{"formula": "ordered Sn₀.₅Ge₀.₅", "sg": "P6₃mc, hexagonal", "case": "neutral tin-on-germanium antisite, periodic cell with 36 atoms", "xc": "r²SCAN", "density of states within about 0.4 eV of the Fermi level [states/eV per atom]": 0.046}